Computed values

Task: estimate the r2SCAN result for HO7P2Tl (P21/c).
Answer: bandgap pressure coefficient αP 114 meV/GPa, calculated band gap volume deformation potential -6.08 eV, calculated hydrostatic deformation potential of the lowest direct gap (dE/d ln V) -6.02 eV and bulk modulus 53.1 GPa